DFT results

SiO2/Si0.75Ge0.25(001) strained to Si, Si dangling bond (backed by two Si and one Ge, a model of the Pb1 centre) with added H near the interface, 1.0 Å from interface 1 on the Si0.75Ge0.25 side | HSE (remark: one site in one model; shallow levels aren't counted; a lower structure may be missing) | charge state with the lowest formation energy at every Fermi level in the Si0.75Ge0.25 gap 0.00 e
In on Si's site near the interface of pseudomorphic Si0.75Ge0.25 on Si(001), 3.4 Å from interface 1 on the Si0.75Ge0.25 side | TASK (remark: one site in one model; shallow levels aren't counted) | charge state with the lowest formation energy at every Fermi level in the Si0.75Ge0.25 gap -1 e